Calculated properties

## NiFe2 (space group C2/m, monoclinic)
r²SCAN results
Fe–Ni nearest-neighbor distance: 2.44 angstrom
shortest Fe–Fe distance: 2.45 angstrom

## Sr2RhO4 (space group I41/acd)
r²SCAN results
⟨V_Bader⟩(Sr): 16.3 Å^3
⟨V_Bader⟩(Rh): 10.5 Å^3
⟨V_Bader⟩(O): 13.2 Å^3